crystal	symmetry	case	functional	remark	result
TaMo3S7Te	P3m1	-	HSE06+D3(BJ)	doubtful: it includes the strain energy of another functional's geometry	enthalpy of formation -1.0 eV atom⁻¹
Pb4P5N3	R3	-	DFT-PBEsol	-	cell volume per atom 21 Å^3/atom
Ga5Al3P8	Amm2	ε_[001] = -1%, uniaxial	MACE-MPA-0 (machine-learned potential)	-	cell volume per atom 21 Å^3/atom
Sn3Ge2Si7	Cm	-	GFN1-xTB (tight binding)	-	cell volume per atom 24 Å^3/atom
CrMo4Ni	P3m1	-	vdW-DF2	-	density of states N(E) averaged over approximately E_F ± 0.2 eV 1.139 states/eV per atom; spin polarization around the Fermi energy -9.20 %; largest atomic spin magnetic moment 0.723 Bohr magnetons
Lu2C	P-3m1	fixed Sc2C cell	PET-OMat-S (machine-learned potential)	-	VRH shear modulus G 34.16 GPa; E_VRH 93.17 GPa; C11 205.0 GPa; C12 90.43 GPa; C13 53.78 GPa; C33 220.8 GPa
Na3LuCl6	R-3	-	DFT-PBEsol	-	electron band mass 0.41 m0
SrLiP	P63/mmc	on the lattice of SrLiAs	DFT-PBEsol	-	calculated bandgap energy 1.2 eV